Cd2Ga2O5 in R3m, on the lattice of Cd2In2O5 by r2SCAN meta-GGA (remark: without LO-TO splitting) → ω_max(Γ) 511 cm^-1
IrNi2PtSi2 in P4mm by r2SCAN meta-GGA (remark: without LO-TO splitting) → ω_max(Γ) 455 cm^-1
OTa6 in C2/m by MACE-MPA-0 (machine-learned potential) (remark: without LO-TO splitting) → ω_max(Γ) 534 cm^-1
Ge3RhSr in I4mm by r2SCAN meta-GGA (remark: without LO-TO splitting) → ω_max(Γ) 235 cm^-1
Pb2S3SeSn2 in R-3m, -1.5% uniaxial strain along [0001] by MACE-MPA-0 (machine-learned potential) (remark: without LO-TO splitting) → ω_max(Γ) 240 cm^-1
Pb2S3SeZn2 in Pm by r2SCAN meta-GGA (remark: without LO-TO splitting) → ω_max(Γ) 332 cm^-1
CuGeSr in I41md by PET-MAD-S 1.6 (machine-learned potential) (remark: without LO-TO splitting) → ω_max(Γ) 194 cm^-1
LiCdAs in P63mc by GGA-PBEsol (remark: without LO-TO splitting) → ω_max(Γ) 274 cm^-1